Calculated properties

Task: estimate the DFT-r2SCAN result for K<sub>2</sub>AgPdF<sub>6</sub> (Fm-3m).
Answer: mean Bader basin volume (K) 20.5 Å³, mean Bader basin volume (Ag) 15.7 Å³, mean Bader basin volume (Pd) 12.7 Å³ and mean Bader basin volume (F) 15.0 Å³

Task: estimate the r2SCAN+rVV10 result for KLiSrI<sub>4</sub> (P2<sub>1</sub>/m).
Answer: mean Bader basin volume (K) 23.6 Å³, mean Bader basin volume (Li) 3.8 Å³, mean Bader basin volume (Sr) 21.2 Å³ and mean Bader basin volume (I) 55.2 Å³

Task: estimate the r2SCAN+rVV10 result for Li<sub>2</sub>CaZrCl<sub>8</sub> (P-1).
Answer: mean Bader basin volume (Li) 3.7 Å³, mean Bader basin volume (Ca) 13.4 Å³, mean Bader basin volume (Zr) 11.6 Å³ and mean Bader basin volume (Cl) 33.3 Å³

Task: estimate the DFT-r2SCAN result for SrMg<sub>2</sub>In (P4/nmm).
Answer: mean Bader basin volume (Sr) 22.7 Å³, mean Bader basin volume (Mg) 21.3 Å³ and mean Bader basin volume (In) 54.8 Å³

Task: estimate the DFT-r2SCAN result for TaRu<sub>2</sub> (Cmmm).
Answer: mean Bader basin volume (Ta) 13.0 Å³ and mean Bader basin volume (Ru) 15.9 Å³

Q: What does DFT-r2SCAN give for MgCoGe (P4/nmm)?
A: The mean Bader basin volume (Mg) is 6.2 Å³, the mean Bader basin volume (Co) is 14.0 Å³ and the mean Bader basin volume (Ge) is 25.3 Å³.

Q: What does r2SCAN+rVV10 give for Sr<sub>3</sub>MgI<sub>6</sub>Br<sub>2</sub> (C2/m)?
A: The mean Bader basin volume (Sr) is 20.3 Å³, the mean Bader basin volume (Mg) is 6.7 Å³, the mean Bader basin volume (I) is 54.0 Å³ and the mean Bader basin volume (Br) is 45.8 Å³.

Task: estimate the r2SCAN+rVV10 result for La<sub>6</sub>Ge<sub>2</sub>SiSe<sub>3</sub> (C2/m).
Answer: mean Bader basin volume (La) 23.8 Å³, mean Bader basin volume (Ge) 36.4 Å³, mean Bader basin volume (Si) 36.3 Å³ and mean Bader basin volume (Se) 34.9 Å³